CeCoAl (C2/m), (100) face, terminated by Al over Ce; r2SCAN; work function: 3.74 eV
Sr3Te2S (P-3m1), (10-12) face, terminated by Sr3Te2S over Sr3Te2S, from the bulk band edges; HSE06; ionization potential: 4.71 eV